Calculated properties

Task: estimate the DFT-LDA result for triclinic Ba₃As₃P₃N₈O₆ in P1, #1 (remark: doubtful: it includes the strain energy of another functional's geometry).
Answer: mixing enthalpy with respect to P3̄ Ba₃P₆N₈O₆ and P3̄ Ba₃As₆N₈O₆ -0.537 meV atom⁻¹